Simulation summary

GGA-PBEsol run on ZB ZnO containing gallium dopants on 8.33% of cation sites and compensating cation vacancies at a site fraction of 4.17%, stress-free, one quasi-random Zn42Ga4O48 cell finished: a lattice parameter = 4.545 Å
r2SCAN ΔSCF on r2SCAN+rVV10 geometries run on fluorinated monoclinic HfO₂(1̄11) surface (18.3 F/nm²), surface F atom (bonded to 2 Hf; 0.4 Å below the adsorbate-free surface's top heavy atom; one of 2 alike) beside adsorbed atomic O, coverage 0.76 per nm² (remark: its lab check passed, but had no case like this; the surface is metastable, as it has a lower form; a bond of the surface opens) finished: F 1s binding energy (referenced to the vacuum level of the adsorbate-free surface, calibrated to one measured line) = 692.10 eV
G0W0@ωB97X-D3(BJ)//ωB97X-D3(BJ) run on gaseous Bi(NH2), name: amidobismuth (remark: not checked against measurements) finished: binding energy of occupied level 7, counted from the highest, with levels of like energy grouped = 16.0 eV, binding energy of occupied level 8, counted from the highest, with levels of like energy grouped = 17.1 eV, binding energy of occupied level 9, counted from the highest, with levels of like energy grouped = 18.7 eV, binding energy of occupied level 10, counted from the highest, with levels of like energy grouped = 25.9 eV
HSE06 on r2SCAN geometries run on amorphous In-Ga-Zn oxide (In:Ga:Zn = 1:2:1), Ga atom (bonded to 4 O; 3.21 Å from the defect) at an O vacancy holding two H (charge +2; as one H on metal and a hydroxyl; the missing O was bonded to 2 In, 1 Ga and 1 Zn; nearest metals Zn at 2.0 Å, In at 2.2 Å, In at 2.3 Å, Ga at 2.5 Å and In at 3.4 Å) (remark: such values missed their lab check; a learned potential made the glass) finished: ⁷¹Ga QCC (C_Q) = 14.3 MHz
DD-r2SCAN run on cubic Sc₂O₃ [#206], nearest-neighbor Mg_Sc–V_Sc pair, in its lowest form at each charge (remark: the supercell may bias an open shell's anisotropy; not checked against measurements) finished: lowest of the three principal elastic dipole components, charge -1, Fermi level pinned to the VBM (positive = lattice dilation) = -6.2 eV, middle principal elastic dipole moment at charge -1, Fermi level at VBM (sign convention: positive expands the crystal) = 5.4 eV, elastic dipole tensor, max. principal value (q = -1, EF at VBM, > 0 for expansion) = 7.2 eV
LC-ωPBE-D3(BJ)/SMD//B3LYP-D4 run on breaking of the Si-O bond of Si(OH)₃-OH by acid hydrolysis with H₃O⁺ as the aqueous etchant, 6 further explicit waters, etchant at 1 mol/L, associative path (remark: this method missed its lab check; the change with temperature is unreliable; probably too high, as the hydronium must stay beside the bond) finished: log10 of the reaction rate per bond in 1/s from the Eyring equation at 80 °C with 1 M etchant = 1.3, log10 of the reaction rate per bond in 1/s from the Eyring equation at 160 °C with 1 M etchant = 1.5
r2SCAN+rVV10 with HSE06 band edges run on ordered Mg₀.₇₅Cd₀.₂₅Te [#215], Ta_Cd, an ordered alloy (remark: spin-orbit coupling matters here, and is left out; less sure for a partly filled d or f shell; the host's gap may be too narrow) finished: trap level Et − Ev (+2/+1) = 0.69 eV, trap depth Ec − Et (+2/+1) = 2.07 eV, trap level Et − Ev (+1/0) = 2.22 eV, trap depth Ec − Et (+1/0) = 0.53 eV
r²SCAN run on amorphous GaZnO_x (Ga/Zn = 1/5), O atom (bonded to 4 Zn; 3.75 Å from the defect) at interstitial H (charge -1; as H on metal; nearest metals Zn at 1.8 Å, Zn at 1.8 Å, Zn at 2.6 Å, Zn at 2.8 Å and Zn at 2.8 Å) (remark: such values missed their lab check; a learned potential made the glass; usually not the lowest form at this charge; the sign means little, as η is near 1) finished: ¹⁷O quadrupole coupling constant (C_Q) = 1.20 MHz, asymmetry parameter of the nuclear quadrupole interaction = 0.96
r2SCAN on HSE06 geometries run on wurtzite GaN, nearest-neighbor Be_Ga–Fe_Ga pair, charge 0, spin 3, about C1 symmetry, nucleus: Ga with 4 N at 1.93 to 1.95 Å, 4.5 Å from the atom with the most spin (remark: a state with opposed spins is lower; not HSE06's ground state) finished: ⁶⁹Ga quadrupole coupling constant = 13.6 MHz, ∫(ρ↑ − ρ↓) dV over the atom's Voronoi cell = -0.006 electrons
PW6B95-D3(BJ)//ωB97X-D3(BJ) run on pre-reaction complex for the gas-phase abstraction reaction AlCl₃ + GeH₃ → AlCl₂ + GeH₃Cl, doublet (remark: not checked against measurements) finished: ΔH(298 K) relative to separated reactants = -47.4 kJ/mol
HSE06 at r2SCAN's lattice run on Si₂N₂O [#36], nearest-neighbor Al_Si–Al_Si pair, charge 0, C1 symmetry, local vibrational mode: the highest of 2, mainly a stretch of N-Al, in a phonon gap (remark: its lab check passed, but had no case like this) finished: harm. freq. = 776 cm^-1
r²SCAN run on CoAl [#221], in biaxial tension in (100), equal strains in the plane, free along its normal (remark: run without spin, though a magnetic state lies lower at the highest stress; past the first instability in r2SCAN) finished: mean in-plane true stress σ∥ (biaxial ε = 6%) = 19.2 GPa, mean in-plane true stress σ∥ (biaxial ε = 8%) = 23.7 GPa, mean in-plane true stress σ∥ (biaxial ε = 10%) = 27.4 GPa, mean in-plane true stress σ∥ (biaxial ε = 12%) = 30.4 GPa, mean in-plane true stress σ∥ (biaxial ε = 14%) = 32.7 GPa, mean in-plane true stress σ∥ (biaxial ε = 16%) = 34.5 GPa